Calculated properties

transition-state theory on HSE06-D3(BJ)//r2SCAN+rVV10 gives (2,4-dimethylpentadienyl)(ethylcyclopentadienyl)ruthenium adsorbed on a full inhibitor layer of butylphosphonic acid (bound by BuPO3H2 + OH* → PC4H10O3* + H2O; 3.4 per nm²), less one molecule per cell, on amorphous SiO$_2$ film surface with an areal OH density of 4.1/nm² (supercell area of 1.45 nm²) (remark: not checked against measurements; one patch of a glass that a learned potential made; the slab has a lower form; with estimated vibrations) an Arrhenius activation energy of molecular desorption at 250 °C of 0.88 eV, a decadic logarithm of the molecular desorption rate constant in s⁻¹ at 150 °C of 8.4, a decadic logarithm of the molecular desorption rate constant in s⁻¹ at 250 °C of 10.4 and a decadic logarithm of the molecular desorption rate constant in s⁻¹ at 350 °C of 11.8.

transition-state theory on HSE06-D3(BJ)//r2SCAN+rVV10 gives HfCl4 adsorbed on a full inhibitor layer of 1,2,4-triazole (bound by triazole + NH2* → C2H2N3* + NH3; 3.4 per nm²), less one molecule per cell, on amorphous Si$_3$N$_4$ film surface with NH$_2$ and NH site densities of 4.3 and 4.3 nm⁻², respectively (supercell area of 1.16 nm²) (remark: not checked against measurements; one patch of a glass that a learned potential made; the slab has a lower form; with estimated vibrations) an Arrhenius activation energy of molecular desorption at 250 °C of 2.06 eV, a decadic logarithm of the molecular desorption rate constant in s⁻¹ at 150 °C of -7.8, a decadic logarithm of the molecular desorption rate constant in s⁻¹ at 250 °C of -3.1 and a decadic logarithm of the molecular desorption rate constant in s⁻¹ at 350 °C of 0.1.